Computed values

O8 Si1 Zr3 (Immm, no. 71), same cell size and shape as Sn₃SiO₈ | SCAN | me*: 1.40 m_e
InAlPBi (R3m) | MACE-MPA-0 (machine-learned potential) | Hill shear modulus: 17.58 GPa | Hill-averaged Young's modulus: 47.48 GPa | elastic stiffness c11: 81.20 GPa | elastic stiffness c12: 42.62 GPa | elastic stiffness c13: 36.98 GPa | elastic stiffness c33: 80.49 GPa
dihafnium nitride (Hf₂N) (P4₂/mnm, no. 136) | DFT-r2SCAN | lowest optical-branch frequency at the BZ center (negative for an imaginary mode): 21.39 cm⁻¹
Ca1 O6 Ru2 Sr1 (I-42m, no. 121) | DFT-r2SCAN | net spin moment: 0.40 μ_B/atom
AlBNSb (Pmm2) | PBE+D3(BJ) | volume: 14.3 Å³ per atom
Mo1 Se6 W1 (Cmmm, no. 65) | PET-OMAD-S (machine-learned potential) | volume: 31.4 Å³ per atom
tetragonal strontium hafnate (I4/mcm, no. 140) | DFT-PBE | me*: 0.65 m_e
Cr1 O9 W2 (Cmmm, no. 65) | DFT-PBEsol | DOS near EF (about ±0.4 eV): 0.230 states/eV per atom